delafossite CuGaO2 (space group R-3m) by LDA -> elastic stiffness coefficient c33 559.2 GPa, elastic stiffness coefficient c44 29.85 GPa, Poisson's ratio νH in the Hill approximation 0.350, polycrystalline longitudinal sound velocity 6.654 km s⁻¹, polycrystalline shear wave velocity 3.195 km s⁻¹, θD^el 484.1 K
HfSiS4 (space group I4_1/amd, No. 141) by PBEsol -> theoretical bandgap energy 1.60 eV